Simulation summary

Cu3Ga(30-31) surface (P63/mmc, no. 194)
functional: r²SCAN+rVV10
workfunction: 4.76 eV

MgPt2Al(110) surface (Fm-3m, no. 225)
functional: DFT (r2SCAN)
workfunction: 4.48 eV

barium(110) surface (Im-3m, no. 229)
functional: r²SCAN+rVV10
workfunction: 2.46 eV
measured: Ba (Im-3m): work function 2.51 eV (average value)

LiNiCuSi (F-43m), (210) surface, no spin
functional: DFT (r2SCAN)
workfunction: 3.89 eV

NbGaAl(110) surface (Imm2, no. 44)
functional: DFT (r2SCAN)
workfunction: 4.04 eV

AgGaAl2C (R-3m), (01-18) surface
functional: DFT (r2SCAN)
workfunction: 3.93 eV

Fe2MnSi (Fm-3m), (331) surface
functional: DFT (r2SCAN)
workfunction: 4.24 eV

MgHfAs2(10-17) surface (R-3m, no. 166)
functional: DFT (r2SCAN)
workfunction: 4.16 eV

Zr2Al5Ge(101) surface (Cmmm, no. 65)
functional: DFT-PBEsol
workfunction: 4.08 eV

Ti7O13(010) surface (C2/m, no. 12)
functional: DFT (r2SCAN)
workfunction: 3.84 eV

TbIr3B2 (P6/mmm), (11-22) surface
functional: DFT (r2SCAN)
workfunction: 4.19 eV

Sc2Zr3CoNi4Sn5(100) surface (C2, no. 5)
functional: DFT (r2SCAN)
workfunction: 3.92 eV